First-principles data

Calculations on O-covered Nb(110) prepared by dosing 3 L of O2 at 350 K with PET-MAD (a learned potential) yield an E_ads of the last O atoms of -5.06 eV and a mean adsorption energy of oxygen of -5.72 eV. With the mean of r2SCAN and BEEF-vdW, we obtain for oxygen on Al(111), after 300 L of O2 at 600 K (remark: a bulk oxide is more stable) an E_ads of the last O atoms of -4.86 eV and a mean adsorption energy of oxygen of -4.87 eV. With PET-MAD (a learned potential), we obtain for O adsorbed on monolayer Pt on Ir(111) after exposure to 3 L of O2 at 400 K an E_ads of the last O atoms of -1.02 eV and a mean adsorption energy of oxygen of -1.41 eV. With PET-MAD (a learned potential), we obtain for O/Pt(111) (ε = +2%, 300 L O2 dosed at 600 K) an E_ads of the last O atoms of -1.22 eV and a mean adsorption energy of oxygen of -1.83 eV. Calculations on oxygen on Ir(111), after 100 L of O2 at 300 K with PET-MAD (a learned potential) yield an E_ads of the last O atoms of -2.13 eV and a mean adsorption energy of oxygen of -2.44 eV. Calculations on O adsorbed on monolayer Rh on Pt(111) after exposure to 1000 L of O2 at 250 K with PET-MAD (a learned potential) yield an E_ads of the last O atoms of -1.89 eV and a mean adsorption energy of oxygen of -2.75 eV. Calculations on O-covered Ti(0001) prepared by dosing 3 L of O2 at 350 K with PET-MAD (a learned potential) yield an E_ads of the last O atoms of -6.80 eV and a mean adsorption energy of oxygen of -7.15 eV. With PET-MAD (a learned potential), we obtain for oxygen on a monolayer of Ru on Re(0001), after 1000 L of O2 at 350 K an E_ads of the last O atoms of -1.97 eV and a mean adsorption energy of oxygen of -3.02 eV. Calculations on O/Ru(0001) (ε = +2%, 30 L O2 dosed at 400 K) with the mean of r2SCAN and BEEF-vdW yield an E_ads of the last O atoms of -2.01 eV and a mean adsorption energy of oxygen of -2.48 eV. Calculations on O adsorbed on monolayer Pt on Ru(0001) after exposure to 30 L of O2 at 400 K with the mean of r2SCAN and BEEF-vdW yield an E_ads of the last O atoms of -0.368 eV and a mean adsorption energy of oxygen of -0.309 eV. With PET-MAD (a learned potential), we obtain for O adsorbed on monolayer Pd on Ru(0001) after exposure to 1 L of O2 at 450 K an E_ads of the last O atoms of -1.71 eV and a mean adsorption energy of oxygen of -1.78 eV. With r2SCAN (VASP), we obtain for O-covered W(110) prepared by dosing 1000 L of O2 at 350 K an E_ads of the last O atoms of -3.52 eV and a mean adsorption energy of oxygen of -4.00 eV. With PET-MAD (a learned potential), we obtain for O-covered Ag(111) prepared by dosing 300 L of O2 at 600 K an E_ads of the last O atoms of -1.42 eV and a mean adsorption energy of oxygen of -1.40 eV. Calculations on O-covered Mo(110) prepared by dosing 1000 L of O2 at 300 K with the mean of r2SCAN and BEEF-vdW yield an E_ads of the last O atoms of -3.22 eV and a mean adsorption energy of oxygen of -3.78 eV. With PET-MAD (a learned potential), we obtain for oxygen on V(110), after 3 L of O2 at 250 K an E_ads of the last O atoms of -5.33 eV and a mean adsorption energy of oxygen of -6.00 eV. With the mean of r2SCAN and BEEF-vdW, we obtain for oxygen on Zr(0001), after 1 L of O2 at 450 K an E_ads of the last O atoms of -6.04 eV and a mean adsorption energy of oxygen of -6.04 eV. Calculations on O-covered Rh(111) prepared by dosing 1000 L of O2 at 250 K with r2SCAN (VASP) yield an E_ads of the last O atoms of -1.55 eV and a mean adsorption energy of oxygen of -1.85 eV. With PET-MAD (a learned potential), we obtain for O adsorbed on monolayer Pd on Pt(111) after exposure to 300 L of O2 at 600 K an E_ads of the last O atoms of -1.01 eV and a mean adsorption energy of oxygen of -1.89 eV. With the mean of r2SCAN and BEEF-vdW, we obtain for O-covered Co(0001) prepared by dosing 30 L of O2 at 400 K (remark: a bulk oxide is more stable) an E_ads of the last O atoms of -2.20 eV and a mean adsorption energy of oxygen of -2.46 eV.